First-principles data

crystal	symmetry	system	method	r²SCAN adsorption energy of H2O [eV]	r²SCAN adsorption energy of NH3 [eV]	E_ads(H2O) − E_ads(NH3) (r2SCAN) [eV]
Cu3SiSe4	I-42m, No. 121	(101) surface plane, slab: large	r2SCAN meta-GGA	-0.70	-1.02	0.316
Y2Co3Si5 (yttrium cobalt silicide)	C2/c, No. 15	(010) surface plane	r2SCAN meta-GGA	-1.00	-1.20	0.201